orthorhombic HgZnSe₂ in #33; r2SCAN+rVV10; distance between the nearest zinc and selenium atoms 2.44 angstrom; distance between the nearest mercury and selenium atoms 2.66 angstrom
monoclinic SrSnSiO₅ in #15; r2SCAN; distance between the nearest silicon and oxygen atoms 1.64 angstrom; distance between the nearest tin and oxygen atoms 1.95 angstrom; distance between the nearest strontium and oxygen atoms 2.37 angstrom
CsPbPO4 in Pnma; r2SCAN; distance between the nearest phosphorus and oxygen atoms 1.53 angstrom; distance between the nearest lead and oxygen atoms 2.34 angstrom; distance between the nearest cesium and oxygen atoms 2.98 angstrom
gamma-lithium orthothiophosphate; r2SCAN; distance between the nearest phosphorus and sulfur atoms 2.05 angstrom; distance between the nearest lithium and sulfur atoms 2.39 angstrom
orthorhombic Cs₃Ti₂Br₉ in #36; r2SCAN+U+rVV10; distance between the nearest titanium and bromine atoms 2.49 angstrom; distance between the nearest cesium and bromine atoms 3.70 angstrom
Li2CoSnS4 in Pc; r2SCAN; distance between the nearest cobalt and sulfur atoms 2.29 angstrom; distance between the nearest tin and sulfur atoms 2.41 angstrom; distance between the nearest lithium and sulfur atoms 2.43 angstrom
hexagonal yttrium trifluoride (YF₃) in #176; r2SCAN; distance between the nearest yttrium and fluorine atoms 2.28 angstrom
monoclinic niobium tetrabromide (NbBr₄) in #12; r2SCAN+rVV10; distance between the nearest niobium and bromine atoms 2.47 angstrom
monoclinic CuFe₂(P₂O₇)₂ in #14; r2SCAN+U; distance between the nearest phosphorus and oxygen atoms 1.49 angstrom; distance between the nearest copper and oxygen atoms 1.92 angstrom; distance between the nearest iron and oxygen atoms 1.93 angstrom
hexagonal Nd₃CoGaS₇ in #173; r2SCAN; distance between the nearest gallium and sulfur atoms 2.24 angstrom; distance between the nearest cobalt and sulfur atoms 2.46 angstrom; distance between the nearest neodymium and sulfur atoms 2.85 angstrom
monoclinic La₃Fe₂O₁₀ in #12; r2SCAN+U; distance between the nearest iron and oxygen atoms 1.82 angstrom; distance between the nearest lanthanum and oxygen atoms 2.39 angstrom
Sr3P4O13 in P-1; r2SCAN; distance between the nearest phosphorus and oxygen atoms 1.49 angstrom; distance between the nearest strontium and oxygen atoms 2.49 angstrom